Compound & Space group & Case & Theory & Remark & Result \\
\hline
HfO2 & Pca21 & W on Hf's site, charge 0, spin 1, about C1 symmetry, nucleus: Hf with 7 O at 2.04 to 2.24 Å, 3.43 Å from the atom with the most spin & DFT-HSE06 & the electron may be partly the host's own & Voronoi spin population of the atom 0.004 electrons; local s-channel spin population (PAW-sphere projection) 0.001 electrons; d-orbital spin population in the atom's PAW sphere 0.003 electrons \\
4H-SiC & - & platinum dopant on a silicon site, 4H polytype, charge -1, spin 3/2, on the hexagonal site of Si, about C3v symmetry, nucleus: Pt with 4 C at 2.07 to 2.09 Å, part of the defect and with the most spin & DFT-HSE06 & - & Voronoi spin population of the atom 1.064 electrons; local s-channel spin population (PAW-sphere projection) -0.002 electrons; p-orbital spin population in the atom's PAW sphere 0.079 electrons; d-orbital spin population in the atom's PAW sphere 0.699 electrons \\
Si & - & hydrogen–silver defect pair ($\mathrm{H_{i}}$–$\mathrm{Ag_{Si}}$), charge 0, spin 1, about C3v symmetry, nucleus: Si with 4 Si at 2.34 to 2.36 Å, 5.81 Å from the atom with the most spin, mean of 3 alike & PBEsol on HSE06 geometries & not fully relaxed & Voronoi spin population of the atom 0.011 electrons \\
β-Si$_{3}$N$_{4}$ & - & rhenium dopant on a silicon site, charge 0, spin 1/2, about Cs symmetry, nucleus: Si with 4 N at 1.72 to 1.73 Å, 5.28 Å from the atom with the most spin, mean of 2 alike & DD-PBE0 on HSE06 geometries & - & Voronoi spin population of the atom 0.001 electrons \\
rutile SnO$_{2}$ & #136 & cobalt dopant on a tin site, charge 0, spin 1/2, about D2h symmetry, nucleus: Sn with 6 O at 2.05 to 2.08 Å, 3.15 Å from the atom with the most spin, mean of 2 alike & DD-PBE0 on HSE06 geometries & - & Voronoi spin population of the atom 0.000 electrons \\
zinc-blende GaP & F-43m & O on P's site next to Te on P's site, charge +1, spin 1/2, about C1 symmetry, nucleus: P with 4 Ga at 2.34 to 2.36 Å, 2.36 Å from the atom with the most spin & DFT-HSE06 & this charge is never the stable one & Voronoi spin population of the atom 0.052 electrons; local s-channel spin population (PAW-sphere projection) 0.004 electrons; p-orbital spin population in the atom's PAW sphere 0.018 electrons; d-orbital spin population in the atom's PAW sphere 0.004 electrons \\
monoclinic ZrO2 & P21/c & Cl on O's site next to Ga on Zr's site, charge -1, spin 1/2, on the O site with 3 Zr at a mean 2.09 Å, about C1 symmetry, nucleus: Zr with 7 O at 2.03 to 2.32 Å, 3.97 Å from the atom with the most spin & DFT-HSE06 & this charge is never the stable one & Voronoi spin population of the atom 0.023 electrons; local s-channel spin population (PAW-sphere projection) 0.002 electrons; d-orbital spin population in the atom's PAW sphere 0.018 electrons \\
Ge & - & substitutional ruthenium atom, at the measured lattice, charge -1, spin 1/2, about C3v symmetry, nucleus: Ge with 4 Ge at 2.44 to 2.45 Å, 6.1 Å from the atom with the most spin, mean of 3 alike & DFT-HSE06 & sensitive to the k-mesh & Voronoi spin population of the atom 0.015 electrons; local s-channel spin population (PAW-sphere projection) 0.006 electrons; p-orbital spin population in the atom's PAW sphere 0.004 electrons \\